First-principles data

fcc Ir in Fm-3m, Au migration by the vacancy mechanism, path: the lowest for long-range travel, on Ir's site, paired with a vacancy of Ir by GGA-PBEsol (remark: this method missed its lab check) → lowest principal value of the saddle's elastic dipole less the ground state's orientation average (positive if it expands the crystal) -2.1 eV, middle principal value of the saddle's elastic dipole less the ground state's orientation average (positive if it expands the crystal) 5.9 eV, highest principal value of the saddle's elastic dipole less the ground state's orientation average (positive if it expands the crystal) 20.4 eV
sapphire (Al₂O₃), vacancy-assisted diffusion of substitutional Be on Al sites, path: the lowest for long-range travel within one plane, charge -4 by r2SCAN meta-GGA (remark: the pair may not be bound; a rival form or path lies close; not checked against measurements) → lowest principal value of the saddle's elastic dipole less the ground state's orientation average (positive if it expands the crystal) -1.9 eV, middle principal value of the saddle's elastic dipole less the ground state's orientation average (positive if it expands the crystal) 8.1 eV, highest principal value of the saddle's elastic dipole less the ground state's orientation average (positive if it expands the crystal) 19.8 eV
beta-Ga2O3 in C2/m, F migration by the vacancy mechanism, path: the lowest for long-range travel along one line, on O's site, paired with a vacancy of O, charge +3 by GGA-PBEsol (remark: the pair may not be bound; a rival form or path lies close; not checked against measurements) → lowest principal value of the saddle's elastic dipole less the ground state's orientation average (positive if it expands the crystal) -10.5 eV, middle principal value of the saddle's elastic dipole less the ground state's orientation average (positive if it expands the crystal) 0.7 eV, highest principal value of the saddle's elastic dipole less the ground state's orientation average (positive if it expands the crystal) 3.4 eV
ZnGaInO₄ in P2/m, monoclinic, interstitial Li diffusion, with its cations ordered, path: the lowest for long-range travel along one line, charge +1 by GGA-PBEsol (remark: a rival form or path lies close; not checked against measurements) → lowest principal value of the saddle's elastic dipole less the ground state's orientation average (positive if it expands the crystal) -1.4 eV, middle principal value of the saddle's elastic dipole less the ground state's orientation average (positive if it expands the crystal) 3.7 eV, highest principal value of the saddle's elastic dipole less the ground state's orientation average (positive if it expands the crystal) 5.3 eV